Computed values

formula, case, functional, ⁹Be hyperfine tensor principal value of least absolute size [MHz], principal ⁹Be hyperfine coupling of middle magnitude [MHz], principal ⁹Be hyperfine coupling largest in magnitude [MHz]
2H-AlN, "complex of Be incorporated on the Al sublattice and C incorporated on the N sublattice, charge -1, spin 1/2, about C3v symmetry, nucleus: Be with 3 N at 1.77 Å, part of the defect, 2.2 Å from the atom with the most spin", HSE06, -0.03, -0.03, -6.75